First-principles data

Crystal & Symmetry & Method & Result \\
\hline
Hf₃TaOs₂N (331) surface & No. 227 & r2SCAN meta-GGA & surface energy 2.84 J/m2 \\
BiCuCl₂F₂ & No. 15 & r2SCAN meta-GGA & net magnetic moment 0.00 μB/atom \\
Co12Zn3GaN3 & R-3m & r2SCAN meta-GGA & largest atomic moment 1.52 μB; magnetisation 0.84 T; size of the spin polarisation at Fermi level 54 %; lead of parallel spins over the best other order 21 meV per magnetic atom \\
Zn₉Al₄Sb₄Se₉ & No. 82 & r2SCAN meta-GGA & formation energy -0.64 eV/atom \\